Simulation summary

- Rb4SnS4 [P-43m], on the lattice of Cs4SnS4: PBE (remark: without LO-TO splitting) top zone-centre optical mode 298 cm⁻¹
- NbHfSiGe [Pmmm]: PET-MAD-S 1.6 (machine-learned potential) (remark: without LO-TO splitting) top zone-centre optical mode 342 cm⁻¹